Calculated properties

1. trigonal BiB2O4F (P32), Ge(B) (next to 1 F and 3 O), substituted fraction x = 1/6: HSE06 lattice parameter a 6.963 angstrom, cell length c 6.517 angstrom, ⟨d⟩ from the doped site to its 4 NNs 1.841 angstrom, ΔV/V (per-atom volumes) 8.048 %
2. rhombohedral MgCdZn2O4 (R3m), In(Cd), substituted fraction x = 1/4: r2SCAN lattice parameter a 3.297 angstrom, cell length c 32.92 angstrom, ⟨d⟩ from the doped site to its 4 NNs 2.092 angstrom, ΔV/V (per-atom volumes) 0.303 %